1. AlN(10-10), with one OH on each top Al and one H on each top N, Cl atom (bonded to Zr; one of 4 alike) of intact adsorbed ZrCl4, coverage 1.08 per nm²: r2SCAN on r2SCAN+rVV10 geometries (remark: the surface is metastable, as it has a lower form) Cl Bader charge (ground state) -0.61 e, Q_Bader of Cl (final state, incl. core-hole charge) 0.09 e, core-hole-induced increase in the adsorbate's Bader electron count (overestimates CT) 0.13, initial-state ΔBE(Cl 2p3/2) range across like atoms (max − min) 0.10 eV
2. reaction of W(NH2)3Br2 with NH3 to form W(NH2)4Br and HBr in the gas phase: PW6B95-D3(BJ)//ωB97X-D3(BJ) (remark: the same calculation in ωB97M-V missed its lab check on activation energies; the saddle lies below the separated products; strong spin-orbit coupling is left out) enthalpic barrier at 298 K from infinitely separated reactants along the doublet reaction path 44.1 kJ/mol
3. amorphous gallium zinc oxide with an atomic Ga:Zn ratio of 5:1, metal atom (of those within 4 Å) whose 1s level changes most at an O vacancy (charge +2): HSE06 on r2SCAN geometries (remark: such values missed their lab check; a learned potential made the glass; most sites include a lasting rearrangement of the glass) mean absolute ⁶⁷Zn quadrupolar coupling constant C_Q over 7 sites where that atom is Zn 30.7 MHz, ⁶⁷Zn C_Q magnitude (min of 7 Zn sites) 17.8 MHz, ⁶⁷Zn NMR quadrupolar coupling magnitude abs(C_Q), highest of 7 Zn sites 48.1 MHz, spread (1 s.d.) in the absolute value of the nuclear quadrupole coupling constant C_Q of ⁶⁷Zn among 7 sites where the atom is zinc 13.4 MHz
4. gaseous TeOF, name: fluorooxotellurium: binary-encounter-Bethe (BEB) theory on G0W0 levels//ωB97X-D3(BJ) (remark: not checked against measurements) total electron impact ionisation cross-section at 10 eV 0.0470 Å², total electron impact ionisation cross-section at 12 eV 0.238 Å², total electron impact ionisation cross-section at 15 eV 0.916 Å², total electron impact ionisation cross-section at 20 eV 2.35 Å², total electron impact ionisation cross-section at 30 eV 4.51 Å², total electron impact ionisation cross-section at 50 eV 6.45 Å²
5. formation of CH3CH2O* and H* from CH3CH2OH* on the Rh(111) slab with EtCp preadsorbed at a surface density of 1.9 nm⁻², A = 1.57 nm²: harmonic transition-state theory on rev-vdW-DF2 (remark: this method missed its lab check on clean surfaces' barriers) log10(k1/s⁻¹), forward step, T = 200 °C 7.7, log10(k1/s⁻¹), forward step, T = 300 °C 8.4, log10(k1/s⁻¹), forward step, T = 400 °C 9.0, log₁₀(k_−1/s⁻¹), reverse step, per site with θ = 1 for each reacting adsorbate, T = 300 °C 7.1
6. interstitial F in the subsurface of Si-terminated IrSi(011), axis convention b < a < c, 5.1 F atoms per nm² (4 per cell), most weakly bound atom in the most stable subsurface site at 2.15–4.3 Å, other atoms of the layer left on the surface: rev-vdW-DF2 (remark: a whole plane shifted sideways, so it may depend on the slab's size) vertical offset of F above the highest atoms of the clean substrate -4.41 Å, shortest d(F–Si) 1.71 Å, d(F–F) to the nearest other atom of the adlayer 6.89 Å, atoms-in-molecules (AIM) charge of fluorine -0.85 e
7. (101) surface of α-cristobalite SiO2 with a single-silanol density of 4.9 nm⁻², etch step (*O)SiF2(CH3) + HF(g) → *OH + SiF3(CH3)(g) (HF breaking the last Si-O back bond), in-plane cell area of 1.63 nm²: r2SCAN+rVV10 (remark: this method missed its lab check on barriers) barrier height ΔE‡ above the adsorbed pre-reaction complex 1.18 eV, TS energy relative to isolated reactants 0.57 eV, E(TS) − E(adsorbed products) 1.01 eV
8. In_Hf defect near the interface between amorphous HfO2 and the amorphous InGaZn4O7 beneath it, 8-coordinated site (all O) in amorphous HfO2, 2.0 Å away from interface 2: TASK (remark: one site in one model; the glass itself may hold the carrier; includes a wider rearrangement of the stack; not converged with the cell's size; the same calculation in HSE06 missed its lab check) (0/-1) charge transition level above the VBM of amorphous InGaZn4O7 0.40 eV